crystal; system; method; remark; height-matched single-line IR intensity gained per simulation cell [km/mol]
(101)-oriented alpha-cristobalite SiO2 with 4.9 Q3 Si-OH surface sites per nm²; "gain peak (mostly the O-H stretch of hydrogen-bonded OH bonded to Si; the lower in wavenumber of 2 such) in the infrared difference spectrum (after less before, reacting groups only, field normal to the surface, 20 cm-1 line width) of the step O-H* + SiMe3(OMe) → O-SiMe2(OMe)* + CH4, in-plane cell area of 1.6 nm²"; r²SCAN+rVV10; "not checked against measurements; the product may have lower forms"; 190
silicon (001) (clean, 2x1 reconstruction); gain peak (mostly the antisymmetric N-H stretch of NH2 bonded to Ge) in the infrared difference spectrum (after less before, reacting groups only, field normal to the surface, 20 cm-1 line width) of the step NH3(g) → NH2* + H* (at neighbouring atoms of two dimers in one row (bare Ge and bare Ge)), in-plane cell area of 2.4 nm²; r²SCAN+rVV10; "not checked against measurements; the product may have lower forms"; 2.2